Computed values

* gaseous AlMe2(iPr-amd)⁻, doublet, anion of: (N,N'-diisopropylacetamidinato)dimethylaluminium: ωB97X-D3(BJ) (remark: the ion is at best metastable) aluminum–carbon distance (centre to ligand) 2.006 Å, aluminum–nitrogen distance (centre to ligand) 1.885 Å, θ_C-Al-C 110 deg, θ_min(C–Al–N) 116 deg, largest C–Al–N bond angle 119 deg, θ_N-Al-N 73 deg
* transition state of the gas-phase reaction Al(CH3CH(CH3)O)(CH3)2 + SiF(OSiH3)3 → Al(CH3CH(CH3)O)(CH3)F + Si(CH3)(OSiH3)3, singlet path; second reactant: a molecular model of a fluoride; surface modeled: silica: ωB97X-D3(BJ) length of the breaking Al–C bond 2.05 Å, MBO of the breaking Al–C bond 0.65, length of the breaking Si–F bond 1.75 Å, MBO of the breaking Si–F bond 0.64, interatomic distance R(Al-F) of the incipient bond 1.85 Å, BO_Mayer(Al–F) of the forming bond 0.50
* the transition state of the gas-phase reaction Al(CH3)3 + Si(OH)3(Si(OH)3) → Al(Si(OH)3)(CH3)2 + Si(OH)3(CH3), singlet path, step 2 of 2; second reactant: a molecular model of an oxygen vacancy, which is an Si-Si bond; surface modeled: silica: ωB97X-D3(BJ) (remark: another of the model's groups binds in the highest saddle, which may lie too low) length of the Al–C bond that is cleaved in the reaction 3.88 Å, length of the Si-Si bond cleaved in the reaction 2.97 Å, Mayer bond order of the Si-Si bond cleaved in the reaction 0.35, Al-Si bond distance (bond that forms during the reaction) 2.47 Å, Al-Si Mayer bond order (bond formed by the reaction) 0.53
* product complex of the gas-phase ligand exchange PtH(CH3)2Cp + AlH3 → PtH2(CH3)Cp + AlH2(CH3), multiplicity = 1: ωB97X-D3(BJ) Al-C bond distance (bond that forms during the reaction) 1.97 Å, Al-C Mayer bond order (bond formed by the reaction) 1.07
* reactant adduct in the vapor-phase ligand-exchange step WH(CH3)5 + AlH3 → WH2(CH3)4 + AlH2(CH3), multiplicity = 1: ωB97X-D3(BJ) Al-C bond distance (bond that forms during the reaction) 2.85 Å, Al-C Mayer bond order (bond formed by the reaction) 0.09
* the gas-phase ligand exchange Al(CH3)2Cl + TiCl4 → Al(CH3)Cl2 + Ti(CH3)Cl3: ωB97X-D3(BJ) first reactant's reacting Al–C bond length 1.94 Å, Mayer bond order of the reacting Al-C bond in the first reactant 1.10, first reactant's Hirshfeld charge on aluminum 0.58 e, reacting Ti-Cl bond distance in reactant 2 2.16 Å, Mayer's bond order for the reacting titanium-chlorine bond in the second-listed reactant 1.20, Hirshfeld charge at the Ti center of the second reactant 0.42 e